Computed values

| formula | case | theory | remark | quadrupole coupling C_Q of ¹⁷O [MHz] |
|---|---|---|---|---|
| InGaZnO4 in the amorphous state | O atom (bonded to 1 In and 2 Ga; 3.11 Å from the defect) at an O vacancy holding one H (charge +1; as H on metal; the missing O was bonded to 1 In, 1 Ga and 1 Zn; nearest metals Ga at 2.0 Å, In at 2.3 Å, Zn at 2.5 Å, Ga at 2.8 Å and Ga at 3.2 Å) | LAK on r²SCAN geometries | such values missed their lab check; a learned potential made the glass | 3.25 |